Computed values

Compound	Space group	System	Functional	Remark	Result
MgCs2C2O6	R-3m	-	MACE-MPA-0 (machine-learned potential)	-	lowest optical-branch frequency at the BZ center (negative for an imaginary mode) 46.12 cm^-1
SnIrNiTi	I-4m2	-	HSE06	doubtful: differences from other cells or methods may come from unequal k-meshes, smearings or other settings	lowest optical-branch frequency at the BZ center (negative for an imaginary mode) 126.7 cm^-1
BaVPO6	P312	-	r2SCAN+D3(BJ)	-	lowest optical-branch frequency at the BZ center (negative for an imaginary mode) -103.4 cm^-1; orientationally averaged electronic relative permittivity ε_r,∞ 4.312; n_∞ (orientational average) 2.077
SrAl2Te4	I422	-2.25% biaxial strain in the (001) plane	PBEsol	-	lowest optical-branch frequency at the BZ center (negative for an imaginary mode) 37.86 cm^-1; orientationally averaged electronic relative permittivity ε_r,∞ 8.443; n_∞ (orientational average) 2.906
Rb2CsAs	Fm-3m	-	PBEsol	-	lowest optical-branch frequency at the BZ center (negative for an imaginary mode) 47.80 cm^-1; double refraction (n_e − n_o) 0.000
RuMoSi4C6	P3m1	-	PET-OMat-S (machine-learned potential)	-	lowest optical-branch frequency at the BZ center (negative for an imaginary mode) 69.97 cm^-1
AgC2N3	Cmcm	-	r2SCAN+D3(BJ)	-	lowest optical-branch frequency at the BZ center (negative for an imaginary mode) 13.38 cm^-1
Ga2In2N3As	P3m1	-	HSE06	-	lowest optical-branch frequency at the BZ center (negative for an imaginary mode) 51.00 cm^-1
Zn2BeS2Se	P3m1	-	PBEsol	-	lowest optical-branch frequency at the BZ center (negative for an imaginary mode) 55.04 cm^-1; orientationally averaged electronic relative permittivity ε_r,∞ 6.240; n_∞ (orientational average) 2.498
Hf2VC	P63/mmc	-	PBEsol	-	lowest optical-branch frequency at the BZ center (negative for an imaginary mode) 32.93 cm^-1
Ga2CuLiSe2S2	C2	+2.4% biaxial strain in the (010) plane, other dimensions held	HSE06	-	lowest optical-branch frequency at the BZ center (negative for an imaginary mode) 73.26 cm^-1
K2CuGaF6	C2/m	-	r2SCAN	-	lowest optical-branch frequency at the BZ center (negative for an imaginary mode) -45.48 cm^-1; orientationally averaged electronic relative permittivity ε_r,∞ 2.006; n_∞ (orientational average) 1.416
Ga2AlZn3Y6	Immm	+3.6% uniaxial strain along [001]	r2SCAN	-	lowest optical-branch frequency at the BZ center (negative for an imaginary mode) 57.13 cm^-1
Sn3Si2Ge	Imm2	-0.5% biaxial strain in the (001) plane	PBEsol	-	lowest optical-branch frequency at the BZ center (negative for an imaginary mode) 56.49 cm^-1
CoIrZrMg	F-43m	+1.5% biaxial strain in the (110) plane	HSE06	-	lowest optical-branch frequency at the BZ center (negative for an imaginary mode) 175.4 cm^-1
GaSeI	P21/m	-	r2SCAN+D3(BJ)	-	lowest optical-branch frequency at the BZ center (negative for an imaginary mode) 39.77 cm^-1
CuAu3Cl4	I-42m	-	PBEsol	-	lowest optical-branch frequency at the BZ center (negative for an imaginary mode) -68.88 cm^-1
CuTiZr	Imma	-	PET-OMAD-S (machine-learned potential)	-	lowest optical-branch frequency at the BZ center (negative for an imaginary mode) -72.26 cm^-1
Zn4MgSSe4	I-4m2	-	PBEsol	-	lowest optical-branch frequency at the BZ center (negative for an imaginary mode) 46.36 cm^-1; orientationally averaged electronic relative permittivity ε_r,∞ 6.545; n_∞ (orientational average) 2.558
Bi2ZnCaBa	Cmc21	-	PBEsol	-	lowest optical-branch frequency at the BZ center (negative for an imaginary mode) 40.05 cm^-1
IrCoZr2La	Cmcm	-	MACE-MPA-0 (machine-learned potential)	-	lowest optical-branch frequency at the BZ center (negative for an imaginary mode) 24.27 cm^-1
BaSi6N8O	Imm2	-	PBEsol	-	lowest optical-branch frequency at the BZ center (negative for an imaginary mode) 58.77 cm^-1; orientationally averaged electronic relative permittivity ε_r,∞ 4.293; n_∞ (orientational average) 2.072
ZnSr2Ba2	P4/mmm	-	PBEsol	-	lowest optical-branch frequency at the BZ center (negative for an imaginary mode) 23.68 cm^-1
ScYN2	Pmmn	-	PET-OMAD-S (machine-learned potential)	-	lowest optical-branch frequency at the BZ center (negative for an imaginary mode) 147.3 cm^-1; average lattice thermal conductivity at 300 K 9.956 W/m·K; κ_l,avg (300 K, no isotope scattering) 9.957 W/m·K